First-principles data

When the Ru(CO)4* + O* → Ru(CO)3* + CO2* step on the (0001) surface of Ru is calculated with harmonic transition-state theory on rev-vdW-DF2 (remark: this method missed its lab check on barriers; only an estimate, as no saddle converged), the log10 of the forward rate coefficient in s⁻¹ per surface site at 200 °C, for unit coverages of the reactants is -4.8, the log10 of the forward rate coefficient in s⁻¹ per surface site at 300 °C, for unit coverages of the reactants is -1.5, the log10 of the forward rate coefficient in s⁻¹ per surface site at 400 °C, for unit coverages of the reactants is 0.8 and the log10 of the reverse rate constant in s⁻¹ at 300 °C, per site at unit coverages is 6.5. When the reaction CHCO* → CH* + CO* on Mo(110) is calculated with harmonic transition-state theory on optB88-vdW//rev-vdW-DF2 (remark: the same calculation in rev-vdW-DF2 missed its lab check on barriers), the log10(kf/s⁻¹) at 200 °C is 5.8, the log10(kf/s⁻¹) at 300 °C is 7.1, the log10(kf/s⁻¹) at 400 °C is 8.1 and the log10 of the reverse rate constant in s⁻¹ at 300 °C, per site at unit coverages is 3.4.